Task: estimate the HSE result for an As-for-Si substitution complexed with a vacant C site in 4H-SiC (lowest-energy structure taken separately for each charge) (remark: not checked against measurements).
Answer: relaxation volume (charge 0) 1.1 Å³, slope of the formation energy with tensile biaxial strain in the (001) plane (charge 0) 19 meV/%, slope of the formation energy with tensile strain under uniaxial stress along [100] (charge 0, minimum over orientations) -67 meV/% and slope of the formation energy with tensile strain under uniaxial stress along [100] (charge 0, maximum over orientations) 157 meV/%

Q: What does DD-r2SCAN give for an Os-for-Hf substitution in baddeleyite-type HfO₂ (lowest-energy structure taken separately for each charge) (remark: not checked against measurements)?
A: The relaxation volume (charge 0) is -0.7 Å³.

Q: What does DD-r2SCAN give for a substitutional Sn dopant complexed with a lattice vacancy in c-Si (lowest-energy structure taken separately for each charge) (remark: the spin is unsure)?
A: The relaxation volume (charge 0) is -10.4 Å³, the slope of the formation energy with tensile biaxial strain in the (001) plane (charge 0) is 81 meV/%, the slope of the formation energy with tensile strain under uniaxial stress along [110] (charge 0, minimum over orientations) is -26 meV/% and the slope of the formation energy with tensile strain under uniaxial stress along [110] (charge 0, maximum over orientations) is 102 meV/%.